## I8BrCl3 (P1), -0.75% (100) biaxial strain
HSE06+D3(BJ) results
computed Eg: 2.4 eV

## Ag2CdGeSe4 (I-4)
r2SCAN+D3(BJ)-ATM results
computed Eg: 0.6 eV

## Cs3ZnF6 (P-1)
AM05 results
mean density of states in a window of roughly ±0.2 eV centred on EF: 0.707 states/eV per atom

## Zn2MgAl2 (I4/mmm)
DFT (LDA) results
average volume per atom: 17 Å^3/atom

## Ti3PbB (Pm-3m)
PET-OMat-S (machine-learned potential) results
lowest zone-centre optic mode frequency (negative when imaginary): 134.5 cm^-1

## Sr4As2HBr (R-3m)
hybrid DFT (HSE06) results
CBM effective mass: 0.64 mₑ

## SnGe5Se5Te (P3m1)
DFT (PBEsol) results
average volume per atom: 23 Å^3/atom

## Cs2SnClBr5 (I4mm)
PET-OMAD-S+D3(BJ) (machine-learned potential) results
lowest zone-centre optic mode frequency (negative when imaginary): 37.45 cm^-1

## CdPb2Se3 (P-3m1)
hybrid DFT (HSE06) results
formation energy from the elements: -0.6 eV/atom

## Sc2GaP (Cmcm), -0.5% (001) biaxial strain
DFT (PBEsol) results
mean density of states in a window of roughly ±0.2 eV centred on EF: 0.451 states/eV per atom
elastic strain energy: 0.453 meV atom⁻¹
mean biaxial stress (tension positive): -0.847 GPa

## BaS3 (Aea2)
DFT (r2SCAN) results
remark: without LO-TO splitting
highest Γ-point phonon frequency: 477 cm^-1

## Cs2Li4PSb (Pmm2)
DFT (PBEsol) results
formation energy from the elements: -0.5 eV/atom

## Ti2InGa (P4/mmm)
PBEsol+DMFT results
largest long-lived d-shell local moment in the paramagnetic state: 0.261 Bohr magnetons
largest instantaneous d-electron local moment: 1.652 Bohr magnetons
QP mass enhancement: 1.303

## ScMo5 (C2/m), -0.75% (001) biaxial strain
WC results
mean density of states in a window of roughly ±0.2 eV centred on EF: 0.690 states/eV per atom
elastic strain energy: 2.420 meV atom⁻¹
mean biaxial stress (tension positive): -3.185 GPa

## MnAg2AuS4 (I-42m), +1% (001) biaxial strain
hybrid DFT (HSE06) results
lowest zone-centre optic mode frequency (negative when imaginary): -28.56 cm^-1

## In4PAsSb2 (P3m1)
PET-OMat-S (machine-learned potential) results
elastic constant C44: 17.15 GPa
Hill-averaged Poisson ratio: 0.293
HV (empirical estimate): 3.027 GPa
speed of sound (longitudinal, polycrystalline): 3.625 km/s
vt (polycrystal): 1.963 km/s
elastic Debye temperature θD: 204.8 K